Formula	Case	Method	Eckart tunneling factor at the highest transition state (100 °C, singlet path)	Eckart tunneling factor at the highest transition state (200 °C, singlet path)	Eckart tunneling factor at the highest transition state (300 °C, singlet path)	Eckart tunneling factor at the highest transition state (400 °C, singlet path)
the gas-phase oxidative addition Rh(acac) + CH3OH → RhH(CH3O)(acac)	acac: acetylacetonate	ωB97M-V//ωB97X-D3(BJ)	1	1	1	1